{"compound": "MnFePtNi9", "space_group": "Amm2", "method": "SevenNet-l3i5 (machine-learned potential)", "transverse speed of sound in a polycrystal [km/s]": 2.704, "elastic Debye temperature [K]": 402.0}
{"compound": "Be4Sn4P4Bi3Sb", "space_group": "P1", "method": "MACE-MPA-0 (machine-learned potential)", "transverse speed of sound in a polycrystal [km/s]": 1.951, "elastic Debye temperature [K]": 223.6}
{"compound": "Sn2RhIr3", "space_group": "#31", "method": "PBEsol", "transverse speed of sound in a polycrystal [km/s]": 2.260, "elastic Debye temperature [K]": 301.6}
{"compound": "Ru4Mn4Ti4Zr3Hf", "space_group": "#215", "method": "MACE-MPA-0 (machine-learned potential)", "transverse speed of sound in a polycrystal [km/s]": 2.954, "elastic Debye temperature [K]": 393.5}
{"compound": "Zr4AgAu3Zn8", "space_group": "Imm2", "method": "PET-OMAD-S (machine-learned potential)", "transverse speed of sound in a polycrystal [km/s]": 2.111, "elastic Debye temperature [K]": 277.0}
{"compound": "V5NbC4", "space_group": "#83", "method": "PET-MAD-S 1.6 (machine-learned potential)", "transverse speed of sound in a polycrystal [km/s]": 3.836, "elastic Debye temperature [K]": 599.8}
{"compound": "Sc3LuCS3", "space_group": "#38", "method": "PET-OMAD-S (machine-learned potential)", "transverse speed of sound in a polycrystal [km/s]": 3.611, "elastic Debye temperature [K]": 468.5}
{"compound": "WTi4Hf", "space_group": "#65", "method": "PET-MAD-S 1.6 (machine-learned potential)", "transverse speed of sound in a polycrystal [km/s]": 2.246, "elastic Debye temperature [K]": 286.1}
{"compound": "Y4InSeS2", "space_group": "I-4m2", "method": "PET-MAD-S 1.6 (machine-learned potential)", "transverse speed of sound in a polycrystal [km/s]": 2.507, "elastic Debye temperature [K]": 287.1}
{"compound": "In2AgCu5Au", "space_group": "#8", "method": "r2SCAN", "transverse speed of sound in a polycrystal [km/s]": 1.704, "elastic Debye temperature [K]": 232.9}
{"compound": "Ni2PdFe2Mn", "space_group": "#123", "method": "PBEsol", "transverse speed of sound in a polycrystal [km/s]": 3.061, "elastic Debye temperature [K]": 445.8}
{"compound": "AlPtW4MoTi", "space_group": "#6", "method": "r2SCAN", "transverse speed of sound in a polycrystal [km/s]": 2.751, "elastic Debye temperature [K]": 367.2}
{"compound": "Sc8C2N2SeS3", "space_group": "#12", "method": "PET-OMAD-S (machine-learned potential)", "transverse speed of sound in a polycrystal [km/s]": 4.866, "elastic Debye temperature [K]": 654.8}
{"compound": "Sn4Y3La", "space_group": "#8", "method": "MACE-MPA-0 (machine-learned potential)", "transverse speed of sound in a polycrystal [km/s]": 2.260, "elastic Debye temperature [K]": 244.0}
{"compound": "Zn3Be3Si5GeAs12", "space_group": "#1", "method": "PET-MAD-S 1.6 (machine-learned potential)", "transverse speed of sound in a polycrystal [km/s]": 3.336, "elastic Debye temperature [K]": 402.1}
{"compound": "InGaAsP", "space_group": "P1", "method": "MACE-MPA-0 (machine-learned potential)", "transverse speed of sound in a polycrystal [km/s]": 1.815, "elastic Debye temperature [K]": 204.7}
{"compound": "Al8Ag8CaSr3", "space_group": "#107", "method": "PET-MAD-S 1.6 (machine-learned potential)", "transverse speed of sound in a polycrystal [km/s]": 2.075, "elastic Debye temperature [K]": 248.3}
{"compound": "B3AlNAs2P", "space_group": "Amm2", "method": "MACE-MPA-0 (machine-learned potential)", "transverse speed of sound in a polycrystal [km/s]": 3.844, "elastic Debye temperature [K]": 545.9}
{"compound": "PbSn3Cs4Br12", "space_group": "#87", "method": "MACE-MPA-0 (machine-learned potential)", "transverse speed of sound in a polycrystal [km/s]": 1.377, "elastic Debye temperature [K]": 132.8}
{"compound": "Pd2Pt5Au3Ag", "space_group": "Cm", "method": "EAM (force field)", "transverse speed of sound in a polycrystal [km/s]": 1.610, "elastic Debye temperature [K]": 218.2}
{"compound": "In3Bi3Te5Se", "space_group": "Cm", "method": "MACE-MPA-0 (machine-learned potential)", "transverse speed of sound in a polycrystal [km/s]": 1.311, "elastic Debye temperature [K]": 133.6}
{"compound": "Mo2Ir3Pt3", "space_group": "Pm", "method": "MACE-MPA-0 (machine-learned potential)", "transverse speed of sound in a polycrystal [km/s]": 2.790, "elastic Debye temperature [K]": 377.7}
{"compound": "AlW3Mo2", "space_group": "#8", "method": "EAM (force field)", "transverse speed of sound in a polycrystal [km/s]": 2.833, "elastic Debye temperature [K]": 373.2}
{"compound": "Ru4IrPtNi2Al8", "space_group": "Fmm2", "method": "PET-OMat-S (machine-learned potential)", "transverse speed of sound in a polycrystal [km/s]": 3.413, "elastic Debye temperature [K]": 476.8}